DFT results

Task: estimate the LDA result for tetragonal YHfRuIr (space group I4/mmm) (remark: doubtful: it includes the strain energy of another functional's geometry).
Answer: ΔE_mix vs. P4/mmm YHfIr2 and P4/mmm YHfRu2 -32.72 meV atom⁻¹